| formula | symmetry | system | theory | result |
|---|---|---|---|---|
| (0001)-oriented Co2PtCu surface | R-3m | - | RPBE | energy of carbon adsorption with the revised Perdew–Burke–Ernzerhof (RPBE) functional 3.48 eV; energy of adsorption of CH3 (GGA-RPBE) 0.83 eV; ΔE_C* − ΔE_CH3* from RPBE 2.65 eV |
| (0001)-oriented Ni2AsTe2 surface | P63mc | - | RPBE | energy of carbon adsorption with the revised Perdew–Burke–Ernzerhof (RPBE) functional 3.92 eV; energy of adsorption of CH3 (GGA-RPBE) 0.79 eV; ΔE_C* − ΔE_CH3* from RPBE 3.13 eV |
| (01-12)-oriented L1₁-ordered PtCu surface | - | - | RPBE | energy of carbon adsorption with the revised Perdew–Burke–Ernzerhof (RPBE) functional 2.57 eV |
| (001)-oriented Gd2Ni2AlC surface | Immm | - | RPBE | energy of carbon adsorption with the revised Perdew–Burke–Ernzerhof (RPBE) functional 2.16 eV |
| (10-11)-oriented NiIrGaGe surface | R3 | - | RPBE | energy of carbon adsorption with the revised Perdew–Burke–Ernzerhof (RPBE) functional 2.47 eV |
| (10-12)-oriented HoCuPb surface | P63mc | - | RPBE | energy of carbon adsorption with the revised Perdew–Burke–Ernzerhof (RPBE) functional 2.27 eV |
| (112)-oriented LaPdGa3 surface | I4mm | - | RPBE | energy of carbon adsorption with the revised Perdew–Burke–Ernzerhof (RPBE) functional 3.12 eV |
| (11-20)-oriented Pt2BiSb surface | P-6m2 | - | RPBE | energy of carbon adsorption with the revised Perdew–Burke–Ernzerhof (RPBE) functional 3.50 eV; energy of adsorption of CH3 (GGA-RPBE) 1.11 eV; ΔE_C* − ΔE_CH3* from RPBE 2.39 eV |
| Ni5Be | Cmmm | (131) surface | RPBE | energy of carbon adsorption with the revised Perdew–Burke–Ernzerhof (RPBE) functional 2.14 eV; energy of oxygen adsorption with the revised Perdew–Burke–Ernzerhof (RPBE) functional -0.18 eV; ΔE_C* − ΔE_O* (RPBE) 2.32 eV |
| (100)-oriented Mn2Ni3Sb2 surface | P-4m2 | - | RPBE | energy of carbon adsorption with the revised Perdew–Burke–Ernzerhof (RPBE) functional 2.03 eV; energy of oxygen adsorption with the revised Perdew–Burke–Ernzerhof (RPBE) functional -0.22 eV; ΔE_C* − ΔE_O* (RPBE) 2.25 eV |
| (001)-oriented Sm2NiSb4 surface | P-4m2 | - | RPBE | energy of carbon adsorption with the revised Perdew–Burke–Ernzerhof (RPBE) functional 3.41 eV; energy of adsorption of CH3 (GGA-RPBE) 0.88 eV; ΔE_C* − ΔE_CH3* from RPBE 2.53 eV |
| (112)-oriented NdNi2As2 surface | P4/nmm | - | RPBE | energy of carbon adsorption with the revised Perdew–Burke–Ernzerhof (RPBE) functional 2.74 eV |